Computed values

[r2SCAN] Ac4RhH12 (space group Im-3m, no. 229): magnetic moment per atom = 0.0 μB per atom
[r2SCAN+rVV10] chalcopyrite AgAlSe2: magnetic moment per atom = 0.0 μB per atom
[r2SCAN+rVV10] Sc2Al5Si (space group P4/mmm, no. 123): magnetic moment per atom = 0.0 μB per atom
[r2SCAN+U] KCuFe2O4 (space group P-6m2, no. 187): magnetic moment per atom = 0.0 μB per atom
[r2SCAN+rVV10] NaGe3N4 (space group Pbca, no. 61): magnetic moment per atom = 0.0 μB per atom
[r2SCAN] CaTm5MgS8 (space group Cmc21, no. 36) (remark: 4f moments left out): magnetic moment per atom = 0.0 μB per atom
[r2SCAN] In2WO6 (space group P321, no. 150): magnetic moment per atom = 0.0 μB per atom
[r2SCAN] Sn2As3P (space group Imm2): magnetic moment per atom = 0.0 μB per atom
[r2SCAN] SrZnSbH (space group R-3m, no. 166): magnetic moment per atom = 0.0 μB per atom
[r2SCAN] Ba6IrAu (space group R3, no. 146): magnetic moment per atom = 0.0 μB per atom
[PBEsol] W2Re2CN (space group P-6m2, no. 187): magnetic moment per atom = 0.0 μB per atom
[r2SCAN] Ti5Ge2N8 (space group R-3m, no. 166): magnetic moment per atom = 0.0 μB per atom
[r2SCAN] Bi3Mg2Ta3O14 (space group P1, no. 1): magnetic moment per atom = 0.0 μB per atom
[r2SCAN+rVV10] CuMg2AlTe4 (space group I-4): magnetic moment per atom = 0.0 μB per atom
[PBEsol] TiWGe2Si2 (space group F222, no. 22): magnetic moment per atom = 0.0 μB per atom
[r2SCAN] Hf3C2O (space group C2/m, no. 12): magnetic moment per atom = 0.0 μB per atom